First-principles data

HfSiO4 (space group I41/amd), Mn on Hf's site, charge -1, spin 2, about C2v symmetry, nucleus: O with 1 Si at 1.60 Å and 1 Hf at 2.01 Å, 2.58 Å from the atom with the most spin, mean of 2 alike; PBEsol on HSE06 geometries; isotropic ¹⁷O hyperfine coupling a -3.82 MHz; axial ¹⁷O hyperfine coupling b (A∥ = a + 2b) -1.58 MHz; quadrupole coupling eQVzz/h of ¹⁷O -3.03 MHz; net spin on the atom (in its Voronoi cell) 0.031 electrons
tetragonal rutile SnO2, Ru atom occupying a Sn lattice site, charge 0, spin 1, about D2h symmetry, nucleus: O with 3 Sn at 2.06 to 2.07 Å, 4.25 Å from the atom with the most spin, mean of 8 alike; DD-PBE0 on HSE06 geometries; isotropic ¹⁷O hyperfine coupling a -0.70 MHz; axial ¹⁷O hyperfine coupling b (A∥ = a + 2b) -0.32 MHz; quadrupole coupling eQVzz/h of ¹⁷O 6.63 MHz; net spin on the atom (in its Voronoi cell) 0.002 electrons
HfZrO4 (space group Pc), Y on Zr's site, polar orthorhombic phase, Hf and Zr in alternate (001) planes, charge +1, spin 1, about C1 symmetry, nucleus: O with 2 Hf at 2.06 to 2.34 Å, 1 Zr at 2.18 Å and 1 O at 2.34 Å, 2.93 Å from the atom with the most spin; r2SCAN on HSE06 geometries (remark: a lower, rearranged state exists; in a test radical the isotropic part was over 25% off the all-electron value); isotropic ¹⁷O hyperfine coupling a -28.5 MHz; axial ¹⁷O hyperfine coupling b (A∥ = a + 2b) -25.5 MHz
baddeleyite-type HfO2, Be atom occupying a Hf lattice site, charge -1, spin 1/2, about C1 symmetry, nucleus: O with 3 Hf at 2.05 to 2.10 Å, 2.83 Å from the atom with the most spin; PBEsol on HSE06 geometries (remark: this charge is never the stable one); isotropic ¹⁷O hyperfine coupling a -4.02 MHz; axial ¹⁷O hyperfine coupling b (A∥ = a + 2b) -4.05 MHz; quadrupole coupling eQVzz/h of ¹⁷O 0.90 MHz; net spin on the atom (in its Voronoi cell) 0.023 electrons